DFT results

When a Ga(Si) center (site 2 of 3) in wollastonite-1A (CaSiO3) (1/6 substitution) is calculated with r²SCAN+rVV10, the total magnetic moment per cell is 1 μB and the highest spin moment of any atom is 0.197 μB.

We ran r2SCAN meta-GGA on monoclinic ordered Si0.25Ge0.75O2 (C2) (remark: doubtful: it includes the strain energy of another functional's geometry) and found that its ΔE_mix vs. P41212 SiO2 and P41212 GeO2 is 7.045 meV per atom.

We ran DFT (PBEsol) on monoclinic Sn2P2IBr (Cm) and found that its density ρ is 4.894 g cm⁻³, its mean nearest-neighbor separation is 2.663 Å, its a-axis length is 12.94 Å, its unit cell dimension b is 7.672 Å, its cell length c is 8.937 Å and its lattice angle β of the conventional cell is 129.3 °.

We ran DFT (PBE) on a neutral N(i) center in WC-type NbN (P-6m2) (supercell of 54 atoms) and found that its mean density of states in a window of roughly ±0.4 eV centred on E_F is 0.154 states/eV per atom.

We ran SevenNet-l3i5+D3(BJ) (machine-learned potential) on a neutral Mg(Cd) center in tetragonal Mg2CdZnO4 (P4/mmm) (relative to the pure elements, supercell of 32 atoms) and found that its E_form is -4.60 eV.

We ran r2SCAN meta-GGA on monoclinic SrCa5 (C2/m) (remark: doubtful: it includes the strain energy of another functional's geometry) and found that its formation energy from the elements is 0.01 eV/atom.

We ran DFT (PBE) on the (100) surface plane of θ-Al2O3 (17.4 Å thick film) and found that its calculated energy gap is 4.24 eV. As measured, bulk Al2O3 (θ, C2/m) has a band gap of 7.4 eV.

When a neutral S(Ni) center (4-fold site) in tetragonal Ni3S4 (I4_1/amd) (supercell of 28 atoms) is calculated with DFT-LDA, the mean density of states in a window of roughly ±0.4 eV centred on E_F is 0.534 states/eV per atom.

When triclinic InGa2PSbAs (P1) is calculated with DFT-LDA, the volume per atom is 24.8 Å³ per atom.

We ran DFT (PBE) on a Ga(In) center in cubic LuAu2In (Fm-3m) (1/8 substitution) and found that its a-axis length is 6.914 Å, its doped-site bond distance d_avg, averaged over the 8 nearest neighbours is 2.926 Å and its relative variation of the volume per atom is -0.791 %.

When a 2D sheet of Ge2Bi2InGaSe8 is calculated with HSE06 hybrid DFT (remark: doubtful), the conduction band minimum below the vacuum level is 4.84 eV.

We ran DFT-LDA on the (010) surface plane of orthorhombic ordered Hf0.5Ti0.5N (Pmmn) (8.7 Å thick film) and found that its mean density of states in a window of roughly ±0.2 eV centred on E_F is 0.415 states/eV per atom.

When a Sn(Ga) center (site 2 of 4) in trigonal ordered In0.5Ga0.5Se (P3m1) (8.33% Sn-doped) is calculated with PBEsol+D3(BJ) (remark: doubtful), the total magnetic moment per cell is 0.245 μB and the highest spin moment of any atom is 0.054 μB.

When Ag2CuAl (P3m1) is calculated with PET-OMat-S (machine-learned potential), the min. optical phonon freq. at Γ (imag. as negative) is 57.42 cm⁻¹.

When a 2D sheet of rhombohedral WS2 (N = 2 layers) is calculated with r²SCAN+rVV10 (remark: doubtful), the conduction band minimum below the vacuum level is 3.89 eV.

When a neutral V(C) center in orthorhombic Hf4CN3 (Cmmm) (supercell of 32 atoms) is calculated with DFT (PBEsol), the average outward breathing displacement of the defect's nearest neighbours is 0.053 Å and the greatest distance moved by any host atom is 0.057 Å.